Calculated properties

V2MoAu (space group P4/mmm), (110) surface, 4.4 Å film by DFT (r2SCAN) -> surface energy 2.02 J m⁻²
Ag5 In2 Sn2 (010) (space group P-1, #2), 10.2 Å film by hybrid DFT (HSE06) (remark: doubtful: it includes the strain energy of another functional's geometry) -> surface energy 0.50 J m⁻²
TaIrNiZn (space group I-4m2), (100) surface, 3.9 Å film by hybrid DFT (HSE06) (remark: doubtful: it includes the strain energy of another functional's geometry) -> surface energy 2.33 J m⁻²
Co1 Ni3 Pt1 (110) (space group I4mm, #107), 7.3 Å film by MACE-MPA-0 (machine-learned potential) -> surface energy 2.21 J m⁻²
WNiSi (space group Pnma), (001) surface, 6.9 Å film by r2SCAN+rVV10 (remark: doubtful: it includes the strain energy of another functional's geometry) -> surface energy 3.10 J m⁻²
Fe1 Ni5 (110) (space group P4/mmm, #123), 10.4 Å film by PET-OMat-S (machine-learned potential) -> surface energy 2.44 J m⁻²
Cu8 In1 (100) (space group I4/mmm, #139), 15.5 Å film by DFT-PBEsol -> surface energy 1.70 J m⁻²
B1 Ga1 P2 (11-20) (space group P3m1, #156), 3.5 Å film by DFT-PBEsol -> surface energy 0.51 J m⁻²